Calculated properties

| Crystal | Space group | Theory | Result |
|---|---|---|---|
| As1 Co1 Na1 O4 | R3̄ | r2SCAN+U | 300 K effective density of valence-band states NV 1.4e+21 cm⁻³; separation of the two highest valence bands in the VBM spin channel 0.29 eV; energy spacing ΔE between the α- and β-spin valence-band tops 0.26 eV |
| ZrFe | Pm-3m | r²SCAN | single-crystal elastic constant C11 248 GPa; single-crystal elastic constant C12 59.5 GPa; single-crystal elastic constant C44 39.1 GPa |